Computed values

Compound	Space group	Case	Functional	Remark	Result
clean NiO(100)	-	top Ni atom (originally bonded to 5 O) carrying 1 OCH3 (the surface has 1 H on its O atoms), in-plane supercell area: 1.38 nm2	r2SCAN+rVV10	-	net Bader charge on the Ni atom 1.26 e; overall QTAIM (Bader) charge of the ligands -0.65 e; outward shift of the Ni atom 0.22 Å; shortest Ni-surface bond distance, d_min 2.10 Å; residual coordination number of the Ni atom to the surface 4
NiCl₂(101̄4)	-	top Ni atom (originally bonded to 5 Cl) carrying 2 py (py = pyridine), in-plane supercell area: 1.44 nm2	r2SCAN+rVV10	-	net Bader charge on the Ni atom 1.16 e; overall QTAIM (Bader) charge of the ligands 0.23 e; outward shift of the Ni atom 1.58 Å; shortest Ni-surface bond distance, d_min 2.34 Å; residual coordination number of the Ni atom to the surface 3
c-boron nitride	-	Ni replacing B (Ni(B))	r2SCAN	-	Bader charge on Ni for defect charge state q = +2 1.15 e; Bader charge on Ni for defect charge state q = +1 1.15 e; Bader charge on Ni for defect charge state q = 0 1.15 e; Bader charge on Ni for defect charge state q = -1 0.98 e; Bader charge on Ni for defect charge state q = -2 0.66 e
B20 ruthenium monosilicide	-	Ni at an interstitial site (Niᵢ)	r2SCAN	-	Bader charge on Ni for defect charge state q = 0 -1.34 e
zinc-blende GaSb	F-43m	interstitial Ni	r2SCAN+rVV10	-	Bader charge on Ni for defect charge state q = 0 -0.13 e
tantalum(V) nitride	No. 63	Ni at an interstitial site (Niᵢ)	r2SCAN	-	Bader charge on Ni for defect charge state q = +4 1.09 e; Bader charge on Ni for defect charge state q = +3 0.99 e; Bader charge on Ni for defect charge state q = +2 1.06 e; Bader charge on Ni for defect charge state q = +1 0.62 e; Bader charge on Ni for defect charge state q = 0 0.40 e
β-Ga2O3	C2/m	interstitial Ni	r2SCAN	-	Bader charge on Ni for defect charge state q = +4 1.60 e; Bader charge on Ni for defect charge state q = +3 1.47 e; Bader charge on Ni for defect charge state q = +2 1.24 e; Bader charge on Ni for defect charge state q = +1 0.65 e; Bader charge on Ni for defect charge state q = 0 0.20 e
4H-silicon carbide	No. 186	Ni replacing Si (Ni(Si)), substitutional site 2b, coordination number 4 with C ligands, mean bond length at the site 1.89 Å	r2SCAN	-	Bader charge on Ni for defect charge state q = +2 0.74 e; Bader charge on Ni for defect charge state q = +1 0.75 e; Bader charge on Ni for defect charge state q = 0 0.77 e; Bader charge on Ni for defect charge state q = -1 0.81 e; Bader charge on Ni for defect charge state q = -2 0.74 e
wurtzite ZnO	P63mc	interstitial Ni	r2SCAN	-	Bader charge on Ni for defect charge state q = +2 1.14 e; Bader charge on Ni for defect charge state q = +1 0.63 e; Bader charge on Ni for defect charge state q = 0 0.28 e
t-zirconium dioxide	-	Ni at an interstitial site (Niᵢ)	r2SCAN	this charge state isn't settled	Bader charge on Ni for defect charge state q = +4 1.45 e
zinc-blende ZnSe	No. 216	Ni replacing Zn (Ni(Zn))	r2SCAN	-	Bader charge on Ni for defect charge state q = +1 0.73 e; Bader charge on Ni for defect charge state q = 0 0.72 e; Bader charge on Ni for defect charge state q = -1 0.44 e
zinc-blende AlAs	F-43m	interstitial Ni	r2SCAN	-	Bader charge on Ni for defect charge state q = +1 -0.10 e; Bader charge on Ni for defect charge state q = 0 -0.39 e